Computed values

According to MACE-MPA-0 (machine-learned potential), MnCrB2 [I-4m2, #119] (superlattice with 1/1 periodicity) has a volume of 8 Å³ per atom. According to HSE06, ordered TiTa0.5Nb0.5 [P21/m, #11] (superlattice with 2/2 periodicity) has a density of states within about 0.4 eV of the Fermi level of 1.010 states/eV per atom.